Computed values

Cu$_3$SF (P2$_1$2$_1$2$_1$) / r2SCAN+rVV10 / mean atomic volume: 13.3 Å³ per atom
MgZnBeO$_3$ (P6$_1$) / DFT (r2SCAN) / mean atomic volume: 9.7 Å³ per atom